IrV3O8 [Pmmm]
functional: r2SCAN+U
volume: 10.1 Å³/atom

SnO2 [Pnma]
functional: r²SCAN
energy of formation: -1.77 eV/atom
experiment: SnO2 (P42/mnm): formation enthalpy = -580.8 kJ/mol (298 K, combustion calorimetry)

Rh2MoO6 [P42/mnm]
functional: r2SCANh
net moment: 0.00 μB/atom

Y8BP6 [Fm-3m]
functional: a learned potential, quasi-harmonic to first order, on a structure that the potential relaxed and DFT didn't
thermal expansion along c at 300 K by a learned potential: 8.4 10⁻⁶/K

La2Ac4O6Te3 [Fmmm]
functional: DD-r2SCANH with spin-orbit coupling
computed band gap: 3.22 eV

PbSc2S4 [Pnma], (001) surface
functional: r²SCAN
surface energy: 0.53 J/m2

Cs2KSb (110) [F-43m]
functional: r2SCAN+rVV10
surface energy: 0.32 J/m2

Pb4MgS5 [I4/m]
functional: r²SCAN
bulk modulus: 53 GPa

Ag2Zn2Se3 [I-4m2]
functional: r2SCAN+rVV10
energy of formation: -0.43 eV/atom

Zn6Mn5Ge3N14 [P3], double counting: following, bands: r2scan, kelvin: 600, wavelength: 5000
functional: r2SCAN+DMFT at 600 K with no U on the anions
paramagnet's gap in DMFT's optics: 0.0 eV
reflectance at 5000 nm by DMFT: 66 %
absorption coefficient at 5000 nm by DMFT: 12.1 per μm
weight of the conductivity under 0.5 eV by DMFT, as a share of the bands': 64 %
solar absorptance of a metal's flat surface by DMFT: 70 %
daylight transmittance of a metal's 10 nm film by DMFT: 61 %

Ti3ON [R-3]
functional: r²SCAN
bulk modulus: 225 GPa

Ta6WMo5N8 (001) [Pmm2]
functional: r²SCAN
surface energy: 1.39 J/m2

BiInO2 [R-3m]
functional: r2SCAN+rVV10
volume: 16.6 Å³/atom

Ca4AcIr [I4/m]
functional: r²SCAN
width of the hyperbolic range of photon energy: 0.00 eV
chroma C*: 12
lightness L*: 81
redness a*: 2
yellowness b*: 12
least plasma energy over polarisations: 2.74 eV

AgZnF5 [C2/c], wavelength: 193
functional: HSE06 with independent particles, at long wavelengths
long-wave refractive index by independent particles on HSE06's bands: 1.76
long-wave birefringence by independent particles on HSE06's bands: 0.449

CuPd3O4 [Fmmm]
functional: r2SCAN+U
net moment: 0.00 μB/atom